According to r2SCAN+U, Ti2KF7 in I4/mmm, No. 139 has a magnetization M of 0.00 Bohr magnetons per atom.
At the DFT (r2SCAN) level, Sc2MnNi2Ga in P-3m1 (remark: the magnetic order is undecided) shows a magnetization M of 0.00 Bohr magnetons per atom.
At the DFT (r2SCAN) level, Ni2ScGe2 in I4/mmm, No. 139 shows a D_calc of 6.87 g/cm3, an E_compound − E_competing phases of 35 meV per atom, an atomisation energy per atom of 4.81 eV per atom and a density of states at the Fermi level of 0.72 per eV per atom.
At the DFT (r2SCAN) level, Ti24W32C39 in R3m shows an E_compound − E_competing phases of 20 meV per atom and a density of states at the Fermi level of 0.32 per eV per atom.
According to r2SCAN+rVV10, SrCsBSe3 in P213, No. 198 (spin-restricted) has a calculated energy gap of 3.53 eV.
At the DFT (r2SCAN) level, BeZnSe2 in I-42d, No. 122 shows a calculated energy gap of 3.15 eV.
At the r2SCAN+U level, Cr2GaNaO4 in R3m, No. 160 shows a D_calc of 4.89 g/cm3, an E_compound − E_competing phases of 45 meV per atom and a density of states at the Fermi level of 0.05 per eV per atom.
According to DFT (r2SCAN), MnTa in Pm-3m, No. 221 has a mean atomic volume of 14.1 Å^3/atom.
According to hybrid DFT (HSE06), Cu2CdO2 in P-4c2 has a calculated minimum direct band gap of 0.94 eV.
According to DFT (r2SCAN), the (013) face of Cr2CdSeS3 in Imm2, No. 44 (remark: may be polar) has a surface energy γ of 0.79 J/m².
At the DFT (r2SCAN) level, Al2SnSi2 in P-3m1 shows a magnetization M of 0.00 Bohr magnetons per atom.
According to hybrid DFT (HSE06), Li2TaO4H in I-4, No. 82 has a calculated minimum direct band gap of 6.02 eV and a calculated E_gap with SO coupling of 6.00 eV.
At the DFT (r2SCAN) level, CoAgSnGe2 in I4/mmm shows a mean atomic volume of 18.1 Å^3/atom.
According to r2SCAN+rVV10, Ru2SiO7 in P2, No. 3 has a ΔE_f of -1.64 eV per atom.
At the GW (G₀W₀@HSE06) level, WTeO6 in Imma, No. 74 shows a calculated energy gap of 4.56 eV.
According to DFT (r2SCAN), Cr5Ge in P4/mmm, No. 123 has a D_calc of 7.01 g/cm3, an E_compound − E_competing phases of 88 meV per atom, an atomisation energy per atom of 3.47 eV per atom and a density of states at the Fermi level of 0.55 per eV per atom.
At the DFT (r2SCAN) level, Ga4Fe in I-43d, No. 220 shows a ΔE_f of -0.02 eV per atom.
At the HSEsol level, RbPaS3 in R-3 shows a ΔE_f of -1.75 eV per atom.
At the r2SCAN+rVV10 level, MnMg3Cu3O8 in C2/m, No. 12 shows a ΔE_f of -1.91 eV per atom.
According to r2SCAN+U, WAl2O6 in Pbcn, No. 60 has a D_calc of 6.33 g/cm3 and an E_compound − E_competing phases of 59 meV per atom.
According to DFT (r2SCAN), Ti4ZnN3 in P63/mmc, No. 194 (plane: (0 0 1), along: 1 0 0) has an ideal shear strength on the (001) plane along the a axis of 6.0 GPa and a shear strain at peak stress of 8 %.
According to DFT (r2SCAN), AuCa4Sb3 in P-31m, No. 162 has a ΔE_f of -1.05 eV per atom.
According to r2SCANh, K2Ga2Te3 in R32 has a ΔE_f of -0.89 eV per atom.
At the DFT (r2SCAN) level, BeO in Pbca shows a ΔE_f of -2.96 eV per atom. As measured, BeO (α, P63mc) has a formation enthalpy of -145.4 kcal/mol (298 K).